First-principles data

BaCaPb (Pnma), indium-on-lead substitution, substituted fraction x = 1/8 | PET-OMat-S (machine-learned potential) | substitutional energy 0.83 eV
CdRb$_{2}$S$_{4}$Zn$_{2}$ (C2/m), neutral cadmium-on-zinc antisite, 36-atom host supercell | HSE | theoretical width of the largest electronic gap close to E$_{F}$ 2.873 eV | theoretical highest occupied to lowest unoccupied eigenvalue gap 2.873 eV
(010) N$_{2}$ScTi$_{2}$ surface (Immm), film 4.1 angstroms in thickness | MS1 | electronic density of states near the Fermi level (within about 0.2 eV) 0.707 states/eV per atom
AsScY (P4/nmm) | optB86b-vdW (remark: doubtful: it includes the strain energy of another functional's geometry) | formation enthalpy -1.10 eV atom⁻¹
GaN$_{8}$ScY$_{6}$ (R$\bar{3}$m), neutral yttrium monovacancy (site 3 of 3), 48-atom host supercell | GGA-PBEsol (remark: doubtful: the moment doesn't fit the electron count, so bands are partly filled on this k-mesh) | net spin magnetisation per cell 1.702 μ_B | max. atomic spin moment m$_{s}$ 0.247 μ_B
Ba3Mg4La (P4/mmm), (110) surface, 5.9 Å film | GGA-PBEsol (remark: doubtful: this method may have relaxed the cell to another structure than the given one) | electronic density of states near the Fermi level (within about 0.2 eV) 1.470 states/eV per atom
(010) Nb$_{2}$Te$_{3}$ surface (P2$_{1}$/m), film 5.4 angstroms in thickness | GGA-PBEsol | CBM depth below vacuum 4.63 eV
B$_{2}$MgN$_{6}$Zn$_{5}$ (I4/mmm) | MACE-MPA-0 (machine-learned potential) | highest zone-center phonon frequency of the computed cell 1715 cm⁻¹ | energy relative to the composition-weighted average of Mg$_{3}$BN$_{3}$ and Zn$_{3}$BN$_{3}$ in their P4/mmm forms -2.644 meV per atom
(100) AuCuPtTi surface (I$\bar{4}$m2), film 7.8 angstroms in thickness | r²SCAN | average nearest-neighbor distance 2.643 Å | separation of the film's two opposite outermost atomic planes 6.177 Å | minimum atomic pair distance r$_{min}$ 2.568 Å
Mg$_{4}$Pt$_{2}$Y (P4$_{2}$/mnm) | r²SCAN+D3(BJ)-ATM | theoretical band-gap energy 0.00 eV
(11$\bar{2}$0) SSb$_{2}$Sc$_{3}$ surface (P$\bar{3}$m1), film 7.8 angstroms in thickness | HISS (remark: doubtful) | WF 3.86 eV
Ti3C2Si (P63/mmc) | r²SCAN-L | electronic density of states near the Fermi level (within about 0.4 eV) 0.317 states/eV per atom
AlAsInSb (Pmmn), neutral aluminum-on-antimony antisite, 32-atom host supercell | GGA-PBEsol | electronic density of states near the Fermi level (within about 0.4 eV) 0.390 states/eV per atom
MnNbRu$_{2}$ (P4/mmm), titanium-on-manganese substitution, substituted fraction x = 1/8 | GGA-PBEsol | electronic density of states near the Fermi level (within about 0.4 eV) 0.634 states/eV per atom | near-E$_{F}$ spin polarization 27.59 % | net spin magnetisation per cell 27.06 μ_B | max. atomic spin moment m$_{s}$ 3.457 μ_B
Ge4SeTe2S (Cm) | B3PW91 (remark: doubtful) | theoretical band-gap energy 1.14 eV
Hf$_{2}$S$_{3}$Te (C2/m), isolated sheet, layer count 2 | r²SCAN | CBM depth below vacuum 4.94 eV